DFT results

Li5TaO5 (No. 12) by r2SCANh => energy of formation -2.54 eV/atom
YTiNi (No. 129) by PBEsol => density 5.76 g/cm³, energy above competing phases -17 meV/atom, states at Fermi level 0.97 per eV per atom